DFT results

| crystal | system | functional | remark | nearest nonbonded approach of adsorbate H to surface H [Å] | largest Hf-C bond length change upon adsorption [Å] | largest Hf-N bond length change upon adsorption [Å] |
|---|---|---|---|---|---|---|
| HfCp(NMe2)3 adsorbed on GaN(0001), with NH2 on three in four of the top Ga atoms and NH3 on the rest | coverage 0.95 per nm², intact | r²SCAN+rVV10 | the slab has an unscreened polarization field | 2.23 | -0.052 | 0.027 |